DFT results

## Si(111) with one H on each top Si atom, etch step (*Si)2SiF2 + HF(g) + HF(g) → (*Si)SiF3 + *SiH + HF(g) (HF breaking the Si-Si back bond, with a second HF as the proton's relay; once the site has reacted with 1 HF), 1.15 nm² surface cell
r²SCAN+rVV10 results
bond length of the newly formed Si–F bond in the product state: 1.59 angstrom
bond length of the newly formed Si–H bond in the product state: 1.48 angstrom

## the gas-phase dissociative electron attachment e⁻ + InCl(NEt2) → InCl + NEt2⁻
PBE0-D3(BJ)//ωB97X-D3(BJ) results
remark: not checked against measurements
0 K thermochemical limit for the reaction: -0.03 eV

## polar orthorhombic (Pca21) Hf0.5Zr0.5O2 with Ca on 3.12% of the cation sites and compensating vacancies on 1.56% of the O sites, (111) film at +3% biaxial strain, one quasi-random Zr16Hf15CaO63 cell, uniform polarization reversal with the polar and spacer layers swapping roles
DFT-r2SCAN results
remark: the same calculation in r2SCAN+rVV10 missed its lab check; real films switch at far lower fields
intrinsic coercive field for forward switching, from the steepest slope of the energy path: 8.7 MV/cm
backward-switching intrinsic E<sub>c</sub>, from the steepest gradient of the energy–polarization path: 7.8 MV/cm

## clean tungsten (110) surface, reaction Mo(CO)6 → Mo(CO)5* + CO* at a full inhibitor layer of iodoethane (bound by EtI → C2H4* + I* + ½ H2; 2.7 per nm²), at a gas pressure of 10 Pa, in a 1.48 nm² simulation cell
transition-state theory on rev-vdW-DF2//r²SCAN+rVV10 results
remark: not checked against measurements; from a constrained structure, not a true saddle; the inhibitors move aside, over an unknown barrier; the product can fall back, so it assumes a further step that takes 1 s; the top may be a constrained point on the way into the layer; with estimated vibrations
log10 of the net turnover frequency in s⁻¹ at 150 °C, neglecting competing reactions: -6.3
log10 of the net turnover frequency in s⁻¹ at 250 °C, neglecting competing reactions: -6.1
log10 of the net turnover frequency in s⁻¹ at 350 °C, neglecting competing reactions: -7.5

## non-crystalline Al<sub>2</sub>O<sub>3</sub> with 7.2 surface OH groups per square nanometer, reaction [C4H9O3P]H* + MoOCl4 → [C4H9O3P]MoOCl3* + HCl at a full inhibitor layer of butylphosphonic acid (bound by BuPO3H2 + OH* → PC4H10O3* + H2O; 5.4 per nm²), at a gas pressure of 10 Pa, in a 1.11 nm² simulation cell
transition-state theory on rev-vdW-DF2//r²SCAN+rVV10 results
remark: not checked against measurements; a chelated product may be lower; from a constrained structure, not a true saddle; one patch of a glass that a learned potential made; other bonds change too; the reference layer relaxed to a lower form; the slab has a lower form; the true top may be higher; with estimated vibrations
log10 of the net turnover frequency in s⁻¹ at 250 °C, neglecting competing reactions: -9.9
log10 of the net turnover frequency in s⁻¹ at 400 °C, neglecting competing reactions: -7.8
log10 of the net turnover frequency in s⁻¹ at 550 °C, neglecting competing reactions: -6.4

## non-crystalline HfO<sub>2</sub> carrying 6.7 OH per nm² of surface, Cl atom (bonded to Zr, and to Hf of the surface; Cl-Zr 2.66 Å, Cl-surface Hf 2.68 Å) of intact adsorbed ZrCl4, θ = 0.84 nm⁻²
HSE06 ΔSCF on r²SCAN+rVV10 geometries results
remark: its lab check passed, but had no case like this; one small patch, and a learned potential made the glass; a bond of the surface opens
E<sub>B</sub>(Cl 2p3/2) (adsorbate-free surface E<sub>vac</sub> = 0, calibrated to one experimental line): 203.07 eV

## gas-phase dissociation NEtMe⁺ (rearranged) → NEt⁺ (rearranged) + CH3, parent molecule: ethylmethylaminyl radical
ωB97M-V//ωB97X-D3(BJ) results
remark: not checked against measurements
dissociation energy (T = 0 K): 4.83 eV

## breaking of the Si-N bond in a cluster model of SiCN, Si(NH<sub>2</sub>)<sub>3</sub>-NHCH<sub>3</sub>, on reaction with H<sub>3</sub>PO<sub>4</sub> in the aqueous phase, associative pathway, 3 additional explicit waters, etchant concentration 1 mol/L
B3LYP-D4/C-PCM results
remark: this method missed its lab check; probably overstates the barrier, as another protonated group would leave first; ωB97M-V's Si-N barriers are far below those from measured etch rates
G(top) − G(bottom) at 25 °C for the two points that set the ωB97M-V barrier: 58.6 kJ mol⁻¹

## Pt(111)/a-HfO<sub>2</sub>/Pt(111), O atom (bonded to 3 Hf at 2.04 to 2.16 Å; 4.8 Å into the amorphous HfO2 from the electrode's outer plane) in a stack
r²SCAN ΔSCF results
remark: atoms' shifts narrowly missed their lab check; one small model of the interface; the stack has a lower, rebuilt form; the shift's zero is unsure by a few tenths of an eV
O 1s core-level shift with respect to the mean binding energy in a-HfO<sub>2</sub> 3–5.5 Å from the metal: 0.28 eV

## Mg/Hf co-substituted wurtzite AlN with cation-site fractions of 8.33% Mg and 8.33% Hf, (0001) epitaxial film, -2% biaxial strain, alloy modeled by one Al<sub>40</sub>Mg<sub>4</sub>Hf<sub>4</sub>N<sub>48</sub> SQS
DFT-r2SCAN results
remark: not checked against measurements
unit-cell parameter a: 3.111 angstrom
c-axis lattice constant: 5.078 angstrom

## reaction Co(tmeda)Cl2* → CoCl2* + tmeda* on Co/Si-terminated CoSi(100), tmeda: tetramethylethylenediamine
r²SCAN+rVV10//rev-vdW-DF2 results
remark: the same calculation in rev-vdW-DF2 missed its lab check; the energy of spin polarization is rev-vdW-DF2's; no saddle, and the path may rise further; the slab's lower magnetic state isn't used
proposed-path barrier height above the adsorbed initial state: 0.16 eV
energy of the highest point on the proposed path relative to the gas-phase reactant: -3.02 eV

## an O vacancy near the interface of amorphous HfO2 on amorphous InGa3Zn2O8, 4.1 Å into the amorphous InGa3Zn2O8 from interface 1, at a site bonded to 1 Ga + 2 In, Fermi level at the VBM of amorphous InGa3Zn2O8, against O2 molecules
DFT-HSE06 results
remark: one site in one model; a nearby site is lower; a lower structure may be missing; not checked against measurements
formation energy, charge state +2: -2.45 eV

## CaTiO<sub>3</sub> (perovskite), (001) film clamped to the lattice of SrRuO3, space group Pmn21, pseudocubic axes a ≤ b
PBEsol on r²SCAN+rVV10 geometries results
remark: not checked against measurements
⟨Z*<sub>aa</sub>⟩ of Ca: 2.50 e
⟨Z*<sub>bb</sub>⟩ of Ca: 2.50 e
mean Z*<sub>cc</sub>(Ca): 2.40 e
⟨Z*<sub>aa</sub>⟩ of Ti: 5.90 e
⟨Z*<sub>bb</sub>⟩ of Ti: 5.90 e
mean Z*<sub>cc</sub>(Ti): 6.79 e

## Ta (tantalum metal) [Im-3m, #229], randomly placed Al atoms on Ta sites, c = 6.0/100 per lattice site
DFT-PBEsol results
root-mean-square displacement of atoms from their ideal lattice positions: 0.04 angstrom
largest principal strain against the perfect crystal at equal volume (in any cell, uncertain by up to 2 points): 0.5 %

## tetragonal SnO<sub>2</sub> (P42/mnm) doped with 8.6×10²⁰ cm⁻³ Zr (3.12% of the Sn sites), periodic neutral impurities, r2SCAN lattice of the undoped host, spin-orbit coupling neglected
DFT-r2SCAN results
remark: not checked against measurements
number of free carriers each dopant contributes to the host bands: 0.00

## amorphous InZnO_x (In/Zn = 1/1), Zn atom (bonded to 4 O; 3.42 Å from the defect) at interstitial H (charge +1; as a hydroxyl; nearest metals Zn at 2.5 Å, Zn at 2.5 Å, In at 2.8 Å, In at 2.9 Å and In at 3.1 Å)
DFT-r2SCAN results
remark: not checked against measurements; a learned potential made the glass; without the cell's charged background, about 0.2 eV higher per unit of positive charge; with the core hole its sign may differ
initial-state contribution to the Zn 1s binding energy shift from the average over Zn atoms in the defect-free film: -0.07 eV
initial-state chemical shift of the Zn 1s XPS binding energy from the same atom's defect-free value: 0.12 eV